Computed values

monoclinic chromium titanium oxide Cr2TiO8 [C2/c, #15] by r²SCAN+rVV10 → theoretical band gap 2.58 eV
cubic barium tantalum vanadium oxide Ba4Ta3VO12 [Im-3m, #229] by r²SCAN+U → wavelength (dip in reflectance) 590 nm, reflectance (dip in reflectance) 4 %
Ag2S [P4/nmm] by r²SCAN → formation energy -0.11 eV per atom [measured: Ag2S (β, acanthite, P21/c): formation enthalpy -7.6 kcal/mol]
monoclinic cesium protactinium tin telluride Cs2PaSnTe4 [P2/m, #10] by r²SCAN+rVV10 → nearest neighbours (Pa–Te) 3.06 Å, nearest neighbours (Sn–Te) 3.19 Å, nearest neighbours (Cs–Te) 3.75 Å